Calculated properties

| crystal | symmetry | method | remark | calculated band gap narrowing due to occupied surface states [eV] |
|---|---|---|---|---|
| SrIr<sub>2</sub>S<sub>4</sub> | P2<sub>1</sub>/m | a search for surface states (r2SCAN) | may differ on a face or cut of like energy | 0.00 |
| SrSi4O9 | Ima2 | a search for surface states (r2SCAN) | - | 0.00 |
| BaSi<sub>4</sub>O<sub>9</sub> | Ama2 | a search for surface states (r2SCAN) | - | 0.33 |